According to r2SCAN meta-GGA, Sc2VC2 (P-3m1, trigonal) has a formation enthalpy of -0.6 eV atom⁻¹.